When hexagonal Bi2Si3O9 in P63/m (under an applied pressure of 6 GPa) is calculated with DFT-r2SCAN, the relative change in volume ΔV/V_0 is -7.261 %.
We ran vdW-DF3-opt2 on tetragonal Zr2MoAu in P4/mmm and found that its ΔE_f is -0.38 eV per atom.
When monoclinic MgVF6 in C2/m (biaxially strained by -1% in the (100) plane) is calculated with DFT-r2SCAN, the highest spin magnetic moment among all atomic sites is 0.841 μ_B, the total energy per atom referenced to zero strain is 0.796 meV/atom and the average in-plane normal stress (+ tensile, − compressive) is -1.001 GPa.
When CdSnSi2O7 in C2 is calculated with M08-SO, the theoretical direct band gap is 8.123 eV and the median ħω of optical transitions is 16.60 eV.
We ran DFT-HSE06 on triclinic SrAg2GeS2Se2 in P1 (P1-ordered, unlike-pair fraction 50%) and found that its mass density is 5.081 g cm⁻³, its avg. NN distance r_NN is 2.442 Å, its unit-cell parameter a is 6.939 Å, its unit cell dimension b is 7.164 Å and its length of lattice vector c is 7.863 Å.
We ran TPSS on orthorhombic HfSn2SiO8 in Pmmn (remark: doubtful: it includes the strain energy of another functional's geometry) and found that its ΔE_f is -2.40 eV per atom.
We ran PET-OMat-S (machine-learned potential) on Mg2CdH6 in Fm-3m and found that its volume per atom is 9.5 Å³/atom.
We ran BEEF-vdW on Si5C2Sn3 in Cm (+1% uniaxial strain along [010]) and found that its density of states N(E) averaged over approximately E_F ± 0.2 eV is 0.215 states/eV per atom.
When GeSiO4 in Cc is calculated with DFT-PBEsol, the energy relative to the Cm ordering with 75% unlike pairs is -3.680 meV/atom.
When rhombohedral CaZnCdWO6 in R3 is calculated with MACE-MPA-0 (machine-learned potential), the volume per atom is 13.2 Å³/atom.
When cubic Rb2MgMnF6 in Fm-3m (alternating spin-up and spin-down (001) planes) is calculated with DFT-r2SCAN, the mass density is 4.270 g cm⁻³ and the avg. NN distance r_NN is 2.202 Å.
We ran DFT-r2SCAN on orthorhombic Ni3B2 in Immm (ε_[001] = +1%, uniaxial) and found that its density of states N(E) averaged over approximately E_F ± 0.2 eV is 0.352 states/eV per atom, its total energy per atom referenced to zero strain is 0.451 meV/atom and its uniaxial tensile stress (negative in compression) is 1.867 GPa.